Calculated properties

Formula & Method & Remark & Base-10 logarithm of the forward reaction rate constant in s⁻¹ at 200 °C & Base-10 logarithm of the forward reaction rate constant in s⁻¹ at 300 °C & Base-10 logarithm of the forward reaction rate constant in s⁻¹ at 400 °C & log10 of the backward rate constant in site⁻¹ s⁻¹ at 300 °C and unit coverages & log10 of the reaction probability per incident gas molecule at 300 °C \\
\hline
the reaction AlH2F* → AlH2* + F* on Ru(0001) & harmonic transition-state theory on optB88-vdW//rev-vdW-DF2 & the same calculation in rev-vdW-DF2 missed its lab check on barriers & -7.0 & -3.5 & -1.0 & 11.9 & 0.0 \\